Calculations on gaseous Sc(vinyl)3⁺ (doublet, rearranged, cation of: trivinylscandium) with ωB97X-D3(BJ) yield a shortest Sc-C distance of 2.073 Å.